DFT results

Compound; System; Theory; Remark; E_onset (O K-edge, σ = 0.25 Mb) [eV]; O K-edge XAS centroid (528–548 eV) [eV]; Photon energy of the 1st of 4 absorption maxima at the oxygen K edge [eV]; E_peak (O K-edge XAS, 2nd of 4 peaks) [eV]; O K-edge absorption peak energy (3rd of 4 peaks) [eV]; O K-edge NEXAFS peak position (4th of 4) [eV]
amorphous InGaZnO4; O atom (neighbours Ga at 1.89 Å (which has 4 O), Zn at 2.04 Å (4 O), In at 2.19 Å (5 O), In at 2.36 Å (6 O)), defect-free, quenched sample 1, 1 eV broadening, energy scale calibrated to ZnO's measured peak; r2SCAN with a full core hole; "such values missed their lab check; a learned potential made the glass"; 532.11; 538.32; 533.9; 536.5; 538.4; 544.6